DFT results

Within CCSD(T)//ωB97X-D3(BJ), gaseous ZnCl2(NH3) (name: amminedichlorozinc) (remark: not checked against measurements) is found to have an IP_vert of 10.77 eV, an adiabatic ionization energy of 10.00 eV, a vertical electron affinity (VEA) of 0.31 eV, an adiabatic electron affinity of 0.44 eV and a first VDE of the corresponding monoanion of 1.75 eV.

Within transition-state theory on rev-vdW-DF2//r²SCAN+rVV10, the reaction Hf(NMe2)4 → C8H23HfN4* + H* (by C-H scission; Hf(NMe2)4 = tetrakis(dimethylamido)hafnium) at a full inhibitor layer of thiophene (bound by thiophene → C4H4S*; 2.5 per nm²) on bare Ru(0001) (1.57 nm² cell, gas at 10 Pa) (remark: not checked against measurements; assumes that the H is carried off; with estimated vibrations) is found to have a log₁₀ of the net reaction rate per surface site (s⁻¹) at 150 °C, side reactions ignored of -1.6, a log₁₀ of the net reaction rate per surface site (s⁻¹) at 250 °C, side reactions ignored of -2.6 and a log₁₀ of the net reaction rate per surface site (s⁻¹) at 350 °C, side reactions ignored of -3.2.

The reaction N-H* + MoCl5 → N-MoCl4* + HCl at a full inhibitor layer of 2,2,6,6-tetramethyl-3,5-heptanedione (enol) (bound by Hthd + NH2* → C11H19O2* + NH3; 1.7 per nm²) on amorphous Si3N4 surface with 4.3 NH2 nm⁻² and 4.3 NH nm⁻² (1.16 nm² supercell) was studied in rev-vdW-DF2//r²SCAN+rVV10 (remark: not checked against measurements; its edge-sharing tetrahedra may be unusually reactive; one patch of a glass that a learned potential made; the slab has a lower form), where its ΔE, separated reactants → separated products equals 1.10 eV.

the Σ = 5 (210) symmetric tilt boundary about [001] in fcc aluminum decorated with substitutional cadmium (32-site bicrystal, 4.0 Å wide at its narrowest, GBs every 15 Å, one Cd atom per 0.18 nm² of GB, strained along the GB normal at 0 K with lateral lattice constants fixed, ε = 0 at the pristine bicrystal length, positive = tensile) was studied in DFT (r2SCAN), where its normal component of stress at 0% extension equals -3.1 GPa, its normal component of stress at 3% extension equals 0.8 GPa, its normal component of stress at 6% extension equals 3.8 GPa, its normal component of stress at 9% extension equals 6.0 GPa, its normal component of stress at 12% extension equals 7.5 GPa and its normal component of stress at 13.5% extension equals 8.0 GPa.

A gold-for-gallium substitution in monoclinic InGaZnO4 (P2/m) (ordered cation arrangement, net magnetization 0 μB (q = 0), 1 μB (q = -1)) was studied in hybrid DFT (HSE06), where its offset ΔQ of the potential energy curve minima for charge states 0 and -1 equals 5.30 amu^½ Å and its maximum ionic displacement between the 0 and -1 charge states equals 0.30 angstrom.

A Hf atom (bonded to 6 O at 2.06 to 2.33 Å and 1 N at 2.23 Å; 2.4 Å into the amorphous HfO2 from the electrode's outer plane) in a stack of amorphous HfO2 between TaN(001) electrodes with 4.8 more O per nm² was studied in r²SCAN ΔSCF (remark: atoms' shifts narrowly missed their lab check; one small model of the interface; the stack has a lower, rebuilt form; the oxide's binding energies are probably too high), where its Hf 4f chemical shift with respect to HfF4 vapour (solid's binding energy from the Fermi level, vapour's from the vacuum level) equals -8.59 eV.

Within RPBE//rev-vdW-DF2, the elementary step cyclo[CH2CHCHCHCHCHCHCH]* + O* -> cyclo[CCHCH2CHCHCHCHCH]* + OH* on the Cu(111) surface (remark: not checked against measurements) is found to have a reaction energy with each species adsorbed separately of 0.33 eV.

Within scalar-relativistic CCSD(T), the isolated neutral Ir–Hg diatomic system (lowest electronic state found, relative to the separated-atom limit) (remark: not checked against measurements; lacks spin-orbit coupling, which matters here) is found to have a potential energy of interaction with the atoms 2.4 Å apart of -0.048 eV and a potential energy of interaction with the atoms 2.6 Å apart of -0.389 eV.